Computed values

formula  symmetry  expt.  method  remark  result
wurtzite CdSe  P63mc  zone-centre TO phonon 171 cm⁻¹ (wurtzite, A1, Raman spectroscopy)  DFT (PBEsol)  the highest polar mode's  transverse optical phonon frequency at the Γ point 169 1/cm
cubic spinel cadmium dichromium tetraoxide  -  -  DFT (PBEsol)  the highest polar mode's  transverse optical phonon frequency at the Γ point 582 1/cm
CsCl-type caesium iodide  #221  zone-centre TO phonon 61.5 cm⁻¹ (CsCl type)  r²SCAN+D3  -  transverse optical phonon frequency at the Γ point 61.9 1/cm
disodium trititanate (Na₂Ti₃O₇)  #11  -  DFT (r2SCAN)  the highest polar mode's  transverse optical phonon frequency at the Γ point 910 1/cm
ZB indium monophosphide  -  zone-centre TO phonon 9.11 THz (cubic)  B3LYP  -  transverse optical phonon frequency at the Γ point 287 1/cm
3C-carborundum  -  zone-centre TO phonon 796 cm⁻¹ (3C, bulk value)  B3LYP  -  transverse optical phonon frequency at the Γ point 793 1/cm
1T-platinum disulphide  -  -  revPBE  it relaxed far from the starting structure; the highest polar mode's  transverse optical phonon frequency at the Γ point 314 1/cm
CsCl-type thallous iodide  -  zone-centre TO phonon 52 cm⁻¹ (CsCl type)  rVV10  -  transverse optical phonon frequency at the Γ point 35.9 1/cm
LaVO4  P21/c  -  PBE+D3  the highest polar mode's  transverse optical phonon frequency at the Γ point 862 1/cm
TbMnO3  Pnma  -  revPBE  the highest polar mode's  transverse optical phonon frequency at the Γ point 532 1/cm
elpasolite cesium sodium iron chloride  -  -  revPBE  the highest polar mode's  transverse optical phonon frequency at the Γ point 202 1/cm
rock-salt RbCl  Fm-3m  zone-centre TO phonon 117 cm⁻¹  BEEF-vdW  -  transverse optical phonon frequency at the Γ point 104 1/cm
sulvanite (Cu₃VS₄)  -  -  revPBE  the highest polar mode's  transverse optical phonon frequency at the Γ point 431 1/cm
zinc-blende mercury(II) selenide  -  zone-centre TO phonon 130 cm⁻¹ (zinc blende, 298 K, resonance Raman scattering)  r²SCAN+D4  -  transverse optical phonon frequency at the Γ point 119 1/cm
brucite MDH  #164  -  hybrid DFT (HSE06)  the highest polar mode's  transverse optical phonon frequency at the Γ point 3907 1/cm
galena (lead sulphide)  -  zone-centre TO phonon 65 cm⁻¹ (cubic)  DFT-LDA  -  transverse optical phonon frequency at the Γ point 77.6 1/cm
anti-ReO3 cuprous nitride  -  -  MS2  the highest polar mode's  transverse optical phonon frequency at the Γ point 678 1/cm
tetragonal sodium tetrathiophosphate  #114  -  revPBE+D3  the highest polar mode's  transverse optical phonon frequency at the Γ point 554 1/cm
rock-salt titanium(III) nitride  -  -  PBEsol, harmonic, on the crystal relaxed again in that  -  transverse optical phonon frequency at the Γ point 535 1/cm
cubic diamond (carbon)  -  zone-centre TO phonon 1332 cm⁻¹ (diamond, 12C isotope, Raman), zone-centre LO phonon 1330 cm⁻¹ (diamond)  optB88-vdW  -  transverse optical phonon frequency at the Γ point 1288 1/cm; Γ-point LO phonon wavenumber 1288 1/cm
delafossite copper(I) gallium oxide  #166  -  DFT-LDA  the highest polar mode's  transverse optical phonon frequency at the Γ point 648 1/cm
tetragonal sodium tetrathioantimonate  -  -  revPBE+D3  the highest polar mode's  transverse optical phonon frequency at the Γ point 385 1/cm
cubic strontium difluoride  #225  zone-centre TO phonon 219 cm⁻¹ (infrared absorption maximum)  optB88-vdW  -  transverse optical phonon frequency at the Γ point 216 1/cm
rhombohedral tetracesium lead hexabromide  -  -  r²SCAN+rVV10  the highest polar mode's  transverse optical phonon frequency at the Γ point 108 1/cm
rock-salt strontium monoxide  -  zone-centre TO phonon 229 cm⁻¹  HSE06+D3  -  transverse optical phonon frequency at the Γ point 230 1/cm
rock-salt indium(II) telluride  -  -  DFT-LDA  -  transverse optical phonon frequency at the Γ point 92.9 1/cm
NaCl-type baria  -  zone-centre TO phonon 155 cm⁻¹ (rocksalt)  optB86b-vdW  -  transverse optical phonon frequency at the Γ point 103 1/cm
beta-caesium sulphate  -  -  revPBE+D3  the highest polar mode's  transverse optical phonon frequency at the Γ point 1074 1/cm
fluorite-type strontium dichloride  -  zone-centre TO phonon 138 cm⁻¹ (single crystal, 300 K, from classical oscillator fit to measured reflectivity, far-infrared reflectivity)  hybrid DFT (HSE06)  -  transverse optical phonon frequency at the Γ point 132 1/cm
Sc3CrO6  R-3  -  DFT-LDA  the highest polar mode's  transverse optical phonon frequency at the Γ point 633 1/cm
KI  Fm-3m  zone-centre TO phonon 103 cm⁻¹ (far-infrared spectroscopy)  optB86b-vdW  -  transverse optical phonon frequency at the Γ point 107 1/cm
rock-salt CoO  Fm-3m  zone-centre TO phonon 347 cm⁻¹ (rock-salt, neutron scattering)  r²SCAN+D3  D3 may have made this false  transverse optical phonon frequency at the Γ point 335 1/cm